ordered Ba0.5Sr0.5Si2 in I-4m2, (100)-oriented surface, 6.7 Å slab; PET-OMat-S (machine-learned potential); specific surface energy: 0.7 J/m2
ordered Sn0.125Ge0.75Si0.125 in P3m1, neutral Ge on the Sn site, 32-atom supercell, referenced to the pure elements; TPSS (remark: doubtful: it includes the strain energy of another functional's geometry); formation energy: -0.5 eV
PtPdSi in I-4m2; GGA-PBEsol; D(E) averaged from about 0.4 eV below to about 0.4 eV above EF: 0.402 states/eV per atom
Pt3CoSi4 in P2_1/m; SevenNet-0 (machine-learned potential); E_f: -0.7 eV per atom
BaSrF2I2 in R-3m; PET-MAD-S 1.6 (machine-learned potential); V/N: 32 Å^3/atom
MoCrB4 in R-3m; SevenNet-l3i5 (machine-learned potential); E_f: -0.4 eV per atom
hexagonal Na3Bi in P6_3/mmc; r²SCAN; unit-cell parameter a: 6.969 Å; c: 5.601 Å; vs measured: a = 5.448, c = 9.655 Å (Na3As type)
ordered Ta0.5Nb0.5Te4 in P422, (100)-oriented surface, 6.6 Å slab; GGA-PBE; specific surface energy: 0.1 J/m2